{"compound": "Fe4PtPd", "space_group": "F-43m", "method": "BEEF-vdW", "magnetic moment [μB per atom]": 1.7}